First-principles data

crystal, space group, system, functional, remark, result
KMoS₂, P1̄, uniaxial strain ε = -2% along [100], PBEsol, doubtful, hole mass (harmonic mean over directions) 2.002 m_e
Br₂Ca₆ClP₃, P31m, -, r2SCAN, doubtful, hole mass (harmonic mean over directions) 1.256 m_e
AgCl₂Li, R3̄m, uniaxial strain ε = -2% along [0001], r2SCAN, -, "hole mass (harmonic mean over directions) 1.082 m_e; energy relative to the unstrained cell 0.923 meV/atom; uniaxial stress, positive in tension -0.753 GPa"
InN₅Sc₄, Immm, -, LDA, -, hole mass (harmonic mean over directions) 0.466 m_e
N₁₁Na₃V₆, P4bm, uniaxial strain ε = -1% along [100], PBEsol, -, "hole mass (harmonic mean over directions) 1.656 m_e; energy relative to the unstrained cell 0.279 meV/atom; uniaxial stress, positive in tension -0.730 GPa"
AlInN₄Sc₂, P2/m, "uniaxially strained by +2.25% along [001], zero transverse strain", PBE, doubtful, hole mass (harmonic mean over directions) 0.812 m_e
GeSi₅Sn₂, Cm, -, LAK, doubtful: the gap is so narrow that the bands may be inverted, hole mass (harmonic mean over directions) 0.195 m_e
Cs3LuBr6, Fm-3m, -, MS2, doubtful, hole mass (harmonic mean over directions) 2.791 m_e